First-principles data

[r²SCAN] SnCd6Se5Te2 [R3m, no. 160]: formation energy = -0.59 eV per atom